Compound	Space group	Theory	Computed minimum direct band gap [eV]
monoclinic YMn2GaZr2N6	Cm	HSE06	3.15
Mg2HgCdTe4	Pmn21	HSE06	1.93